DFT results

With r2SCAN on r2SCAN+rVV10 geometries, we obtain for a vacancy of O at the 180° domain wall on (010) in polar orthorhombic (Pca21) Hf0.5Zr0.5O2 (with the tetragonal pattern reversed and the polar layers in register, which is locally Pbca, cations ordered in planes that alternate along c, charge +2, defect at (0.25, 0.75, 0.25) of the non-polar parent's cell, 3-fold O site, one defect per 53 Å² of wall, wall moving with oxygen crossing the cation plane) (remark: not checked against measurements; uncorrected for its images' field, which can attract the wall) a migration barrier for the domain-wall step through the defect, easier direction of 0.946 eV, an E_a for the wall step through the defect, harder direction of 1.066 eV, an E_a for domain-wall motion past the defect (overall, easy direction) of 1.113 eV and a ΔE_barrier for the DW to pass the defect, overall, harder direction of 1.113 eV.

With PBEsol on r2SCAN+rVV10 geometries, we obtain for Si dopant on the Hf site at the 180° (010) domain wall in orthorhombic Pca2_1 HfO2 (Pbca-like wall, tetragonal mode reversed, polar layers in registry, charge state 0, defect at (0, 0, 0) in the nonpolar parent cell, one defect per 53 Å² of wall, wall motion with O passing through the cation plane) (remark: not checked against measurements) a migration barrier for the domain-wall step through the defect, easier direction of 0.413 eV, an E_a for the wall step through the defect, harder direction of 0.793 eV, an E_a for domain-wall motion past the defect (overall, easy direction) of 1.151 eV, a ΔE_barrier for the DW to pass the defect, overall, harder direction of 1.161 eV and a clean-wall barrier for an equal wall area of 0.806 eV.